First-principles data

[r²SCAN] orthorhombic Ca2Rh3Ni2B4 (space group Fmmm, No. 69): D(E) averaged from about 0.4 eV below to about 0.4 eV above EF = 0.287 states/eV per atom
[BEEF-vdW] In2Al4N5P (space group P3m1): D(E) averaged from about 0.4 eV below to about 0.4 eV above EF = 0.049 states/eV per atom
[HSE] orthorhombic LaPdInGa2 (space group F222, No. 22): D(E) averaged from about 0.4 eV below to about 0.4 eV above EF = 0.375 states/eV per atom
[r²SCAN+SOC] Sr2Ca2Ru4SiGe3 (space group I4mm), +2.4% biaxial strain in the (001) plane, other dimensions held: D(E) averaged from about 0.4 eV below to about 0.4 eV above EF = 0.364 states/eV per atom, E(ε) − E(0) = 16.07 meV per atom, avg. in-plane stress (+ = tension) = 4.695 GPa
[r²SCAN+D3(BJ)] AlB2-type BaGa2: D(E) averaged from about 0.4 eV below to about 0.4 eV above EF = 0.537 states/eV per atom
[GGA-PBEsol] monoclinic Cd3Pt6CoNi2 (space group C2/m, No. 12): D(E) averaged from about 0.4 eV below to about 0.4 eV above EF = 0.886 states/eV per atom, near-EF spin polarization = -42.11 %, Hill-averaged shear modulus GH = 74.13 GPa, Young's modulus (Voigt–Reuss–Hill average) = 198.3 GPa, maximum atom-resolved spin moment = 2.002 Bohr magnetons, Poisson's ratio (Voigt–Reuss–Hill average) = 0.338
[HSE] monoclinic Nb10CoRh (space group C2/m, No. 12), (100) in-plane biaxial strain of +1.5%: D(E) averaged from about 0.4 eV below to about 0.4 eV above EF = 0.702 states/eV per atom, E(ε) − E(0) = 6.330 meV per atom, avg. in-plane stress (+ = tension) = 4.041 GPa
[HSE] tetragonal TaVCu6Zn4 (space group I4/mmm, No. 139), under 5 GPa pressure: D(E) averaged from about 0.4 eV below to about 0.4 eV above EF = 0.343 states/eV per atom
[r²SCAN+SOC] orthorhombic HgScAu2Si2 (space group Amm2, No. 38): D(E) averaged from about 0.4 eV below to about 0.4 eV above EF = 0.281 states/eV per atom
[r²SCAN+D4] Cd3N2 (space group C2/m): D(E) averaged from about 0.4 eV below to about 0.4 eV above EF = 0.073 states/eV per atom
[HSEsol] rhombohedral Zr2VW (space group R-3m, No. 166): D(E) averaged from about 0.4 eV below to about 0.4 eV above EF = 0.913 states/eV per atom, maximum atom-resolved spin moment = 2.619 Bohr magnetons
[WC] tetragonal Hf2FeCoAl8 (space group I4/mmm, No. 139): D(E) averaged from about 0.4 eV below to about 0.4 eV above EF = 0.386 states/eV per atom, near-EF spin polarization = 7.46 %, maximum atom-resolved spin moment = 0.899 Bohr magnetons
[HSE] cubic Rb3WS4 (space group I-43m, No. 217): D(E) averaged from about 0.4 eV below to about 0.4 eV above EF = 0.526 states/eV per atom, C11 = 37.61 GPa, C12 = 3.39 GPa, C44 = -3.67 GPa, maximum phonon frequency at Γ (simulation cell) = 438.4 1/cm
[r²SCAN] monoclinic La6Sb3Se2S (space group C2/m, No. 12), +3% axial strain along [010] at fixed cross-section: D(E) averaged from about 0.4 eV below to about 0.4 eV above EF = 0.478 states/eV per atom, E(ε) − E(0) = 12.07 meV per atom, uniaxial stress σ (positive in tension) = 3.812 GPa
[HSE] ZrTiVN3 (space group P312): D(E) averaged from about 0.4 eV below to about 0.4 eV above EF = 0.130 states/eV per atom, near-EF spin polarization = -69.96 %, maximum atom-resolved spin moment = 1.883 Bohr magnetons
[r²SCAN] orthorhombic NiCoGe4 (space group Cmmm, No. 65): D(E) averaged from about 0.4 eV below to about 0.4 eV above EF = 0.356 states/eV per atom, maximum phonon frequency at Γ (simulation cell) = 314.3 1/cm
[GGA-PBEsol] La2TaNb3Ir4 (space group C222): D(E) averaged from about 0.4 eV below to about 0.4 eV above EF = 0.672 states/eV per atom, Hill-averaged shear modulus GH = 54.52 GPa, Young's modulus (Voigt–Reuss–Hill average) = 147.3 GPa, maximum phonon frequency at Γ (simulation cell) = 275.7 1/cm, mixing enthalpy with respect to I4/mmm LaTa2Ir2 and I4/mmm LaNb2Ir2 = 0.624 meV per atom, Poisson's ratio (Voigt–Reuss–Hill average) = 0.351
[HSE12] rhombohedral Pt3Sn2Pb (space group R32, No. 155): D(E) averaged from about 0.4 eV below to about 0.4 eV above EF = 0.309 states/eV per atom
[vdW-DF3-opt2] trigonal Sn3Hg2PbS6 (space group P-31m, No. 162): D(E) averaged from about 0.4 eV below to about 0.4 eV above EF = 0.272 states/eV per atom, maximum phonon frequency at Γ (simulation cell) = 277.6 1/cm
[HSE] tetragonal Sr3Zn (space group P4/mmm, No. 123): D(E) averaged from about 0.4 eV below to about 0.4 eV above EF = 0.858 states/eV per atom
[rSCAN] tetragonal TiTaWAl (space group P4mm, No. 99): D(E) averaged from about 0.4 eV below to about 0.4 eV above EF = 0.530 states/eV per atom
[GGA-PBEsol] monoclinic Ni3Ag (space group C2/m, No. 12) (remark: doubtful: it relaxed to a cell whose proportions differ from the given one's by over 8%): D(E) averaged from about 0.4 eV below to about 0.4 eV above EF = 1.327 states/eV per atom, near-EF spin polarization = -62.37 %, maximum phonon frequency at Γ (simulation cell) = 287.8 1/cm, maximum atom-resolved spin moment = 0.697 Bohr magnetons
[r²SCAN] tetragonal Fe4CoGa (space group P4/mmm, No. 123): D(E) averaged from about 0.4 eV below to about 0.4 eV above EF = 0.564 states/eV per atom, near-EF spin polarization = -45.74 %, maximum atom-resolved spin moment = 2.904 Bohr magnetons
[HSE] trigonal niobium subcarbide (space group P-3m1, No. 164): D(E) averaged from about 0.4 eV below to about 0.4 eV above EF = 0.275 states/eV per atom
[HSEsol] Ca2PtAuP2 (space group Amm2): D(E) averaged from about 0.4 eV below to about 0.4 eV above EF = 0.197 states/eV per atom
[GGA-PBEsol] orthorhombic TaMo4W (space group Amm2, No. 38): D(E) averaged from about 0.4 eV below to about 0.4 eV above EF = 0.510 states/eV per atom, Hill-averaged shear modulus GH = 127.2 GPa, Young's modulus (Voigt–Reuss–Hill average) = 330.8 GPa, maximum phonon frequency at Γ (simulation cell) = 255.0 1/cm, mixing enthalpy with respect to Cmmm Ta5W and Cmmm Mo5W = -83.83 meV per atom, Poisson's ratio (Voigt–Reuss–Hill average) = 0.300
[MS-B86bl] orthorhombic Ba2In6BiSb (space group Amm2, No. 38): D(E) averaged from about 0.4 eV below to about 0.4 eV above EF = 0.435 states/eV per atom
[HSE] orthorhombic Ba2CuPdSn6 (space group Amm2, No. 38): D(E) averaged from about 0.4 eV below to about 0.4 eV above EF = 0.302 states/eV per atom, maximum phonon frequency at Γ (simulation cell) = 170.0 1/cm, mixing enthalpy with respect to I4mm BaPdSn3 and I4mm BaCuSn3 = -1.922 meV per atom
[r²SCAN] monoclinic Ta6C5 (space group C2/m, No. 12), (001) in-plane biaxial strain of +1%: D(E) averaged from about 0.4 eV below to about 0.4 eV above EF = 0.309 states/eV per atom, E(ε) − E(0) = 4.005 meV per atom, avg. in-plane stress (+ = tension) = 5.189 GPa
[HISS] tetragonal TaVSi2P2 (space group P4mm, No. 99): D(E) averaged from about 0.4 eV below to about 0.4 eV above EF = 0.148 states/eV per atom
[AM05] trigonal MnPt2Ni9 (space group P-3m1, No. 164): D(E) averaged from about 0.4 eV below to about 0.4 eV above EF = 1.371 states/eV per atom, near-EF spin polarization = -38.95 %, maximum atom-resolved spin moment = 3.449 Bohr magnetons
[OFR2] tetragonal perovskite SrNbO3 (space group I4/mcm, No. 140): D(E) averaged from about 0.4 eV below to about 0.4 eV above EF = 0.262 states/eV per atom